First-principles data

Task: estimate the HSE06 result for the complex formed by a substitutional S impurity at the O site and an O monovacancy in α-quartz SiO₂ (charge -1, spin 1/2, about C1 symmetry, nucleus: Si with 2 O at 1.66 to 1.69 Å, 1 S at 2.15 Å and 1 Si at 2.37 Å, with the most spin) (remark: a lower, rearranged state exists).
Answer: site spin magnetisation (Voronoi-cell integration) 0.328 electrons, s-orbital spin population in the atom's PAW sphere 0.062 electrons, p-orbital spin population in the atom's PAW sphere 0.060 electrons and d contribution to the site's PAW-sphere spin magnetisation 0.024 electrons

Task: estimate the rev-vdW-DF2 result for the reaction Rh(EtCp)(chd)* + O* → Rh(cyclo[CH2CHCHCHCHCH])(EtCp)* + OH* on Rh(211) precovered with 7.9 O per nm² (1.78 nm² cell, chd: 1,3-cyclohexadiene) (remark: this method missed its lab check on clean surfaces' barriers; the surface itself rearranges; the layer rearranges into a higher form than its reference, and a lower one may exist; the barrier may be too low, as DFT didn't follow the whole path; the clean surface's cell may differ in width).
Answer: difference in gas-referenced transition-state energy between the covered and clean surfaces (covered − clean) 1.91 eV

Task: estimate the r2SCAN result for a normal Si-Si bond with added nitrogen near the Si(001)/SiO₂ interface in model 2 (at a depth of 1.9 Å in the Si from interface 1) (remark: one site in one model; its rebonding leaves an atom further out short of a bond; not checked against measurements).
Answer: binding energy relative to an isolated N atom with the Fermi level at the Si conduction band minimum (positive = bound) 5.77 eV

Q: What does HSE06 ΔSCF on r²SCAN+rVV10 geometries give for an N atom (in C9H17N2Zr; bonded to 2 C and Zr, and to Ge of the surface) of the adsorbed product of the step ZrCp(NMe2)3 → Zr(C5H5)(NMe2)2* + NMe2* on clean Ge(100)-p(2×2) with buckled dimers (coverage 0.78 × 10¹⁴ cm⁻²) (remark: its lab check passed, but had no case like this; the product may have lower forms)?
A: The binding energy Eb of the nitrogen 1s level with respect to the vacuum level of the surface without adsorbates (calibrated to one measured line) is 403.81 eV.

Task: estimate the scalar-relativistic r²SCAN result for the isolated neutral Re–Tl diatomic system (lowest-lying state found, rV(r)/(Z_1Z_2) in atomic units) (remark: not checked against measurements; lacks spin-orbit coupling, which matters here).
Answer: screening function at r = 2 Å 8.72e-05, screening function at r = 2.2 Å 1.64e-05, screening function at r = 2.4 Å -1.82e-05 and screening function at r = 2.6 Å -3.76e-05

Task: estimate the r²SCAN-D4/SMD//B3LYP-D4 result for the oxidation of the In–Sb bond in the InSb cluster model InCl₂(H₂O)-SbH₂ by H₂O₂ in aqueous solution (3 extra explicit H2O, [etchant] = 1 M, multistep oxidation pathway) (remark: this method missed its lab check; includes the metal's uptake of water; the metal may hold too few waters).
Answer: free energy of activation from the separated reactants to the first transition state at 25 °C (In–O bond formation with 2 hydrogen transfers) 43.6 kJ mol⁻¹, relative Gibbs energy ΔG of the intermediate (bond uncleaved, incoming non-water group bound to the metal, 25 °C, separated reactants as zero) 27.3 kJ mol⁻¹ and Gibbs free energy of TS2 (Sb–O bond formation, In–Sb and O–O bond cleavage) relative to the separated reactants at 25 °C 71.9 kJ mol⁻¹

Task: estimate the r²SCAN+rVV10 result for a surface In atom (bonded to 4 O, and to 2 F of the adsorbate; 1.2 Å below the adsorbate-free surface's top heavy atom) beside reacted F2 (split into 2 × F (on In)) on clean bixbyite In₂O₃(111) surface (coverage 0.56 × 10¹⁴ cm⁻²) (remark: other products may be lower).
Answer: smallest bond length d(In–O) 2.06 angstrom, largest bonded In–O distance 2.25 angstrom, shortest In(surface)–F(adsorbate) bond length 2.12 angstrom and longest In–F(ads) bond length 2.26 angstrom

Task: estimate the optB88-vdW on rev-vdW-DF2 geometries result for an ordered monolayer of the phosphonic acid C8H19O3P (R-PO(OH)2 → RPO3* + H2, R = octyl) on adsorbate-free Al(111) surface (coverage 4.15 molecules nm⁻², 2 per surface cell) (remark: not checked against measurements; noisy by about 0.05 eV).
Answer: bare-substrate work function 4.21 eV